{"formula": "an O vacancy with added H near the interface of monoclinic HfO2(001) on amorphous SiO2", "case": "2.5 Å into the monoclinic HfO2 from interface 1", "xc": "HSE06 hybrid DFT", "remark": "one site in one model; a metastable level; includes a wider rearrangement of the stack; this method missed its lab check", "thermodynamic transition level ε(0/-1) referenced to the valence band maximum of monoclinic HfO2 [eV]": 4.41}